First-principles data

Compound, Space group, Method, max. atomic spin moment m_s [μ_B]
MgCoCrS4, Imma, r2SCAN, 2.853